Simulation summary

mBEEF gives Ag3Pd5 (Imm2) (remark: doubtful: it includes the strain energy of another functional's geometry) a mixing energy relative to Ag and Pd in the P63/mmc structure of -37.22 meV per atom.